{"formula": "Mg4Zn3", "sg": "P63/m", "case": "(0001) surface, film thickness 4.6 Å", "xc": "optB88-vdW", "remark": "doubtful: it includes the strain energy of another functional's geometry", "surface energy [J/m²]": 0.87}
{"formula": "Ru3NiAl4", "sg": "Pmmm", "case": "cobalt substitutional on nickel, 1 in every 4 substituted", "xc": "PBEsol", "density of states within about 0.4 eV of the Fermi level [states/eV per atom]": 0.631}
{"formula": "CaZnPH", "sg": "P63mc", "xc": "HSE06", "lattice constant a [Å]": 4.024, "lattice constant c [Å]": 9.604, "density [g/cm³]": 3.389, "mean distance to the nearest neighbour [Å]": 2.062, "shortest distance between two atoms [Å]": 1.711}
{"formula": "orthorhombic BaCu2Se2", "case": "(001) surface, film thickness 10.6 Å", "xc": "HSE06", "electron affinity [eV]": 1.85}
{"formula": "KNaTa2O6", "sg": "Amm2", "case": "neutral oxygen vacancy (2-fold site), simulation box of 40 atoms", "xc": "r2SCAN", "mean outward shift of the defect site's first shell of neighbours [Å]": 0.060, "largest shift of a host atom [Å]": 0.134}
{"formula": "TiNb2Si2", "sg": "P4/mbm", "xc": "HSE06", "remark": "doubtful: it includes the strain energy of another functional's geometry", "energy of formation [eV per atom]": -0.89}
{"formula": "yttrium nickelate (YNiO3)", "sg": "Pnma", "case": "(001) surface, film thickness 10.3 Å", "xc": "HSE06", "remark": "doubtful", "calculated band gap [eV]": 0.36}
{"formula": "distrontium silicate (Sr2SiO4)", "sg": "Fddd", "case": "(010) surface, film thickness 12.7 Å", "xc": "vdW-DF-cx", "calculated band gap [eV]": 2.46}
{"formula": "Ti2V4W3", "sg": "P-3m1", "case": "(10-11) surface, 10.2 Å film", "xc": "r2SCAN+D3(BJ)", "remark": "doubtful: it includes the strain energy of another functional's geometry", "surface energy [J/m²]": 3.06}
{"formula": "Ti2N2S", "sg": "P63/mmc", "case": "arsenic substitutional on sulfur, 1 in every 6 substituted", "xc": "SG4", "density of states within about 0.4 eV of the Fermi level [states/eV per atom]": 0.159}
{"formula": "CuMn4GaSe8", "sg": "I-4m2", "xc": "HSE06", "density of states within about 0.4 eV of the Fermi level [states/eV per atom]": 0.286, "spin polarisation near the Fermi level [%]": 99.14, "largest spin moment on one atom [μB]": 4.280}
{"formula": "TiSn4S8Se2", "sg": "C2/m", "case": "two-dimensional structure, 1 layer thick", "xc": "r2SCAN+D3(BJ)", "energy of formation [eV per atom]": -0.64}
{"formula": "La3FeGa3Ge2", "sg": "P31m", "case": "neutral Ga-on-Ge antisite, 27-atom cell", "xc": "r2SCAN", "mean outward shift of the defect site's first shell of neighbours [Å]": -0.021, "largest shift of a host atom [Å]": 0.118}
{"formula": "ScCo4Al8", "sg": "I4/mmm", "case": "neutral Co-on-Al antisite (next to 6 Al and 4 Co), 26-atom cell", "xc": "SCAN+rVV10", "density of states within about 0.4 eV of the Fermi level [states/eV per atom]": 0.709}
{"formula": "BaMgAl3", "sg": "I-4m2", "case": "indium substitutional on magnesium, 1 in every 9 substituted", "xc": "MS-B86bl", "density of states within about 0.4 eV of the Fermi level [states/eV per atom]": 0.321}
{"formula": "NbWSi3C5", "sg": "P3m1", "xc": "r2SCAN+SOC", "density of states within about 0.4 eV of the Fermi level [states/eV per atom]": 0.282}